Computed values

* trigonal Zr2CN4 (P-3m1): DFT (LDA) elastic Debye temperature 368.5 K
* monoclinic La3Y3InGa2Ge3 (C2): MACE-MPA-0 (machine-learned potential) transverse speed of sound in a polycrystal 2.360 km/s, elastic Debye temperature 262.9 K
* thortveitite-type Cd2V2O7: HSE03 theoretical band gap 3.65 eV
* tetragonal NiPtCu8 (P4/m): DFT-PBEsol lowest optical phonon at the zone centre (negative if imaginary) 116.1 cm⁻¹
* rhombohedral Ba2BiNbO6 (R-3), (0001) biaxial strain, ε = +1%: HSE06+BSE refractive index at 589 nm with excitons 2.574
* Hg3ZnSTe3 (R3m): DFT-PBEsol (remark: doubtful: the gap is so narrow that the bands may be crossed or inverted) theoretical band gap 0.04 eV
* orthorhombic LuScIn2N4 (Cmmm): DFT-r2SCAN (remark: doubtful) hole mass (harmonic mean over directions) 0.512 m_e
* CrB-type YGe (Cmcm), +2.4% [010]/[100] shear strain: DFT-PBEsol lowest optical phonon at the zone centre (negative if imaginary) 108.1 cm⁻¹